Calculated properties

r²SCAN+rVV10 predicts that a (010) slab of RbCOF3 [P21/c] has a surface energy of 0.21 J/m2.
DFT (r2SCAN) predicts that the (20-1) surface of Mg3ZnGa3 [C2/m] has a surface energy of 0.75 J/m2.
DFT (r2SCAN) gives the (001) surface of Cu2In2TeS3 [C2] a surface energy of 0.43 J/m2.
DFT (r2SCAN) predicts that a (110) slab of NaCd2InTe4 [I-42m] has a surface energy of 0.27 J/m2.
DFT (r2SCAN) predicts that a (041) slab of CrB-type TaB has a surface energy of 3.65 J/m2.
DFT (r2SCAN) gives the (100) surface of BaCuSeF [P4/nmm] a surface energy of 0.51 J/m2.
DFT (r2SCAN) gives the (100) surface of NaBaB12 [Fm-3m] a surface energy of 1.98 J/m2.
DFT (r2SCAN) predicts that the (0001) surface of Ho2Tm2Co3 [R-3m] has a surface energy of 0.86 J/m2.
DFT (r2SCAN) predicts that the (101) surface of ZnInGaSe4 [I-4] (remark: may be polar) has a surface energy of 0.46 J/m2.
DFT (r2SCAN) predicts that the (100) surface of In3Al5O12 [Ia-3d] (remark: may be polar) has a surface energy of 2.03 J/m2.
DFT (r2SCAN) gives a (103) slab of Y2Zr3Si4 [P41212] a surface energy of 1.82 J/m2.
DFT (r2SCAN) predicts that the (001) surface of Fe3Co4Ga [P4/mmm] has a surface energy of 2.54 J/m2.
DFT (r2SCAN) predicts that a (11-20) slab of ZnAlSbTe [P3m1] has a surface energy of 0.49 J/m2.
DFT (r2SCAN) predicts that a (021) slab of BaAg3Al5 [Cmcm] has a surface energy of 0.98 J/m2.
r²SCAN+rVV10 predicts that a (331) slab of In3GaSb4 [P-43m] has a surface energy of 0.67 J/m2.
DFT (r2SCAN) predicts that the (001) surface of Nb4SiC2 [Cmcm] has a surface energy of 2.47 J/m2.